DFT results

## YPdZn intermetallic (No. 189), (10-10) surface, thickness t = 6.2 Å
r2SCAN+D3(BJ) results
remark: doubtful
density of states within about 0.2 eV of the Fermi energy: 0.611 states/eV per atom

## ordered Rb0.8K0.2I (No. 139), (110) surface, thickness t = 14.5 Å
LDA results
electron affinity (EA): 2.27 eV